{"compound": "ZnTe (zinc telluride)", "space_group": "P63mc, No. 186", "system": "(10-10)-oriented surface, 7.4 Å thick film", "method": "DFT-r2SCAN", "mean nearest-neighbour distance [Å]": 2.557, "geometric slab thickness excluding atomic radii [Å]": 6.690, "shortest interatomic distance [Å]": 2.492}
{"compound": "ZnWO4 (zinc tungstate)", "space_group": "P21/c, No. 14", "system": "(0 0 1)-oriented surface, 5.1 Å thick film", "method": "DFT-r2SCAN", "mean nearest-neighbour distance [Å]": 1.822, "geometric slab thickness excluding atomic radii [Å]": 4.309, "shortest interatomic distance [Å]": 1.767}
{"compound": "La5FeAg2", "space_group": "Pbam, No. 55", "system": "(0 1 0)-oriented surface, 12.2 Å thick film", "method": "DFT-PBEsol", "mean nearest-neighbour distance [Å]": 2.775, "geometric slab thickness excluding atomic radii [Å]": 10.60, "shortest interatomic distance [Å]": 2.368}
{"compound": "MnB4", "system": "(010) film, about 11 Å thick, with Ga for the outermost B", "method": "DFT-PBEsol", "mean nearest-neighbour distance [Å]": 1.810, "thickness between the outermost atoms [Å]": 11.12, "distance from a substituted site to the nearest host atom in the film [Å]": 2.071}
{"compound": "FeF2 (iron(II) fluoride)", "space_group": "C2/m, No. 12", "system": "(1 1 0)-oriented surface, 9.2 Å thick film", "method": "DFT-PBEsol", "remark": "not the ground state", "mean nearest-neighbour distance [Å]": 1.979, "geometric slab thickness excluding atomic radii [Å]": 8.472, "shortest interatomic distance [Å]": 1.893}
{"compound": "CdHg2S2Se", "space_group": "Cmc21, No. 36", "system": "(0 1 0)-oriented surface, 7.3 Å thick film", "method": "DFT-HSE06", "mean nearest-neighbour distance [Å]": 2.489, "geometric slab thickness excluding atomic radii [Å]": 5.695, "shortest interatomic distance [Å]": 2.419}
{"compound": "Heusler MgNi2In", "space_group": "Fm-3m, No. 225", "system": "(1 1 0)-oriented surface, 4.3 Å thick film", "method": "DFT-r2SCAN", "mean nearest-neighbour distance [Å]": 2.538, "geometric slab thickness excluding atomic radii [Å]": 2.838, "shortest interatomic distance [Å]": 2.515}
{"compound": "Pd2NiAu", "space_group": "R-3m, No. 166", "system": "(11-20)-oriented surface, 6.9 Å thick film", "method": "DFT-r2SCAN", "mean nearest-neighbour distance [Å]": 2.564, "geometric slab thickness excluding atomic radii [Å]": 5.745, "shortest interatomic distance [Å]": 2.389}